Q: What does r2SCAN+rVV10 give for the band of the C-H stretch of CH3 bonded to N (the higher in wavenumber of 2 such; 4 modes per cell) at the reacting site after the step Hf(NMe2)4 → Hf(NMe2)3* + NMe2* on bare Ir(111) (1.0 nm² cell) (remark: such values missed their lab check in r2SCAN+rVV10; the product may have lower forms)?
A: The harmonic vibrational frequency of the band's lowest mode is 2982 cm^-1 and the maximum harmonic wavenumber among the band's modes is 2993 cm^-1.

Task: estimate the r2SCAN+rVV10 result for the band of the antisymmetric Si-C stretch of CH3 bonded to Si (mixed with the Al-O stretch of OH bonded to two Al; rock of CH3 bonded to Si; 2 modes per cell) at the reacting site after the step O-H* + SiMe3(NMe2) → O-SiMe3* + HNMe2 on hydroxylated (0001) surface of α-Al2O3 at a bridging OH coverage of 15.3 nm⁻² (1.4 nm² surface cell) (remark: such values missed their lab check in r2SCAN+rVV10; the product may have lower forms).
Answer: harmonic vibrational frequency of the band's lowest mode 655 cm^-1 and maximum harmonic wavenumber among the band's modes 670 cm^-1

Task: estimate the r2SCAN+rVV10 result for the band of the antisymmetric C-H stretch of CH3 bonded to Si (10 modes per cell) at the reacting site after the step O-H* + SiMe3(NMe2) → O-SiMe3* + HNMe2 on α-cristobalite SiO2(101) with 2.4 OSiMe3 and 2.4 OH per nm² (1.6 nm² cell) (remark: such values missed their lab check in r2SCAN+rVV10; one of several forms of this termination; the product may have lower forms).
Answer: harmonic vibrational frequency of the band's lowest mode 3083 cm^-1, maximum harmonic wavenumber among the band's modes 3139 cm^-1, harmonic IR band position for out-of-plane polarization 3095 cm^-1 and harmonic vibrational wavenumber for polarisation in the surface plane 3111 cm^-1